Computed values

According to r2SCAN+U, BaNi3O6 (space group No. 12) has a density of 5.22 g/cm³ and an energy above competing phases of 32 meV/atom. According to DFT-PBE, TiGeSi (space group No. 63) has a density of 5.35 g/cm³, an energy above competing phases of 29 meV/atom, a cohesive energy of 5.01 eV/atom and a states at Fermi level of 0.26 per eV per atom.